Computed values

At the PBEsol ΔSCF on HSE06 geometries level, an O atom (bonded to 3 Hf at 2.04 to 2.12 Å; 2.7 Å from the defect's centre; 5.1 Å into the amorphous HfO2 from the interface) at an O vacancy (charge +2; 4.2 Å into the amorphous HfO2 from the interface) in a stack of HfO2 on Si(001) (remark: atoms' shifts narrowly missed their lab check; one small model of the interface; includes a wider rearrangement of the stack; atoms move off their sites; the defect has rebonded away from its first site; not converged with the cell's size) shows a change in the same atom's O 1s binding energy on introducing the defect of 0.37 eV, an O 1s chemical shift due to initial-state effects, relative to the same atom in the defect-free system of 0.41 eV and a contribution of final-state screening to the oxygen 1s XPS shift compared with the same atom without the defect of -0.04 eV.

According to PBEsol ΔSCF on r²SCAN+rVV10 geometries, an O atom (in C5H7O2; bonded to C, and to Si of the surface; accepting an H bond from N; one of 2 alike) of reacted acetylacetone (enol) (split into C5H7O2 (on N and Si) and H (on N)) on bare β-Si3N4(0001) (coverage 0.67 per nm²) (remark: not checked against measurements; the surface is metastable, as it has a lower form; other products may be lower) has an O 1s binding energy shift relative to O bonded to C in gas-phase acetylacetone of -0.01 eV.

According to HSE06 ΔSCF on r²SCAN+rVV10 geometries, an O atom (in C6H15O3Si; bonded to C and Si; accepting an H bond from O; one of 3 alike) of the adsorbed product of the step O-H* + Si(OEt)4 → O-Si(OEt)3* + EtOH on hydroxylated α-Al₂O₃(0001) surface with 15.3 bridging OH groups per nm² (at a coverage of 0.73/nm²) (remark: not checked against measurements; the product may have lower forms) has an O 1s CLS (ref. O bonded to C and Si in Si(OEt)4 gas) of -0.72 eV.

At the PBEsol ΔSCF on HSE06 geometries level, an O atom (bonded to 3 Hf at 1.97 to 2.09 Å; 3.8 Å from the defect's centre; 3.2 Å into the amorphous HfO2 from the interface) at an O vacancy (charge +1; spin moment 1 μB; 5.5 Å into the amorphous HfO2 from the interface) in a stack of amorphous HfO₂/amorphous SiO₂ heterostructure (remark: atoms' shifts narrowly missed their lab check; one small model of the interface; the mean of any spin-split line) shows a ΔEB(O 1s) referenced to the average line position inside the a-HfO₂ layer without the defect of -0.04 eV.

At the LAK ΔSCF on r²SCAN geometries level, an O atom (of a hydroxyl; neighbours In at 2.21 Å (which has 6 O), In at 2.25 Å (5 O), In at 2.37 Å (6 O); H at 1.000 Å; 1.0 Å from the defect) at interstitial H (charge +1; as a hydroxyl; nearest metals Zn at 2.3 Å, In at 2.6 Å, In at 2.7 Å, In at 2.8 Å and In at 2.9 Å) in a-InGaZnO (In:Ga:Zn = 5:1:3) (remark: a learned potential made the glass; without the cell's charged background, about 0.2 eV higher per unit of positive charge) shows an O 1s XPS binding energy shift vs. the mean over O atoms in the defect-free film of 1.03 eV.

At the r²SCAN ΔSCF level, an O atom (neighbours In at 2.17 Å (which has 5 O), In at 2.19 Å (6 O), In at 2.26 Å (5 O), In at 2.28 Å (5 O)) in amorphous In-Zn oxide (In:Zn = 5:1) (defect-free, quenched sample 1) (remark: not checked against measurements; a learned potential made the glass) shows an O 1s XPS binding energy shift vs. the mean over O atoms in the defect-free film of 0.28 eV.

According to HSE06 ΔSCF on r²SCAN geometries, an O atom (neighbours Ga at 1.88 Å (which has 4 O), Zn at 1.98 Å (4 O), Zn at 2.01 Å (5 O); 2.98 Å from the defect) at an O vacancy holding one H (charge +1; as H on metal; the missing O was bonded to 2 Ga and 1 Zn; nearest metals Ga at 1.7 Å, Zn at 1.8 Å, Ga at 3.0 Å, Zn at 3.5 Å and Zn at 3.5 Å) in amorphous oxide of Ga and Zn in the atomic ratio 1:5 (remark: not checked against measurements; a learned potential made the glass; includes a lasting rearrangement of the glass; without the cell's charged background, about 0.2 eV higher per unit of positive charge) has an O 1s XPS binding energy shift vs. the mean over O atoms in the defect-free film of -0.53 eV.

At the PBEsol ΔSCF on r²SCAN+rVV10 geometries level, an O atom (in a molecule with no bond to the surface; bonded to C; accepting 2 H bonds from O) of intact adsorbed acetic acid on amorphous SiO2 with 4.1 OH per nm² (coverage 0.69 per nm²) (remark: not checked against measurements; one small patch, and a learned potential made the glass; the surface is metastable, as it has a lower form) shows an O 1s BE shift (reference: O attached to C in AcOH vapor) of 0.12 eV.

According to r²SCAN ΔSCF on HSE06 geometries, an O atom (bonded to 4 Zr at 2.08 to 2.73 Å; 1.8 Å into the amorphous ZrO2 from the interface) in a stack of amorphous ZrO2 on amorphous Al2O3 (remark: atoms' shifts narrowly missed their lab check; one small model of the interface) has a ΔBE(O 1s) vs. the amorphous ZrO₂ interior mean of -0.55 eV.

At the LAK ΔSCF on r²SCAN geometries level, an O atom (of a hydroxyl; neighbours Ga at 1.84 Å (which has 4 O), Ga at 2.10 Å (5 O); H at 1.003 Å; 1.0 Å from the defect) at interstitial H (charge -1; as a hydroxyl; nearest metals Ga at 2.5 Å, Ga at 2.5 Å, Ga at 2.8 Å, Ga at 3.0 Å and Ga at 3.0 Å) in non-crystalline Ga₂O₃ (remark: a learned potential made the glass; metals trap two of the electrons, and in HSE06 such forms are almost never as stable as charge +1; includes a lasting rearrangement of the glass; without the cell's charged background, about 0.2 eV higher per unit of positive charge) shows an O 1s XPS binding energy shift vs. the mean over O atoms in the defect-free film of 0.59 eV.

At the LAK ΔSCF on r²SCAN geometries level, an O atom (neighbours Ga at 1.84 Å (which has 4 O), Ga at 1.86 Å (4 O), In at 2.18 Å (5 O)) in amorphous InGaZnO4 (cooled at 3 K/ps) (defect-free, quenched sample 3) (remark: not checked against measurements; a learned potential made the glass) shows an O 1s XPS binding energy shift vs. the mean over O atoms in the defect-free film of 0.44 eV.

At the r²SCAN ΔSCF on r²SCAN+rVV10 geometries level, an O atom (bonded to C and Al, and to Rh of the surface) of intact adsorbed AlMe2(OiPr) on adsorbate-free Rh(111) (at a coverage of 1.01/nm²) (remark: not checked against measurements; partly dissociated, with a bond stretched by over 18%; at best metastable, as a reacted form is lower) shows a core-level O 1s binding-energy shift (relative to O bonded to C and Al in gaseous AlMe2(OiPr), after adding the adsorbate-free surface's work function) of -0.65 eV, an initial-state part of the O 1s shift (relative to O bonded to C and Al in gaseous AlMe2(OiPr), after adding the adsorbate-free surface's work function) of 2.05 eV and a final-state (screening) part of the O 1s shift (relative to O bonded to C and Al in gaseous AlMe2(OiPr), after adding the adsorbate-free surface's work function) of -2.70 eV.